DFT results

With LDA, we obtain for a bromine-for-tellurium substitution (site 2 of 2) in TaTe2H in R3m, rhombohedral (substitution level 1/32) (remark: doubtful: it includes the strain energy of another functional's geometry) a substitution energy E_sub of 0.2 eV.

With PET-OMat-S (machine-learned potential), we obtain for a tungsten-for-titanium substitution (site 1 of 3) in Ti4Ni3 in R-3, rhombohedral (substitution level 1/16) a substitution energy E_sub of -0.4 eV.

With HSE06, we obtain for a chlorine-for-bromine substitution (site 2 of 2) in Tl2InBiBr6 in R3, rhombohedral (substitution level 1/18) (remark: doubtful: it includes the strain energy of another functional's geometry) a substitution energy E_sub of -0.2 eV.

Calculations on a germanium-for-silicon substitution in SrPt2CuSi2 in P-3m1, trigonal (substitution level 1/8) with SOGGA (remark: doubtful: it includes the strain energy of another functional's geometry) yield a substitution energy E_sub of 0.4 eV.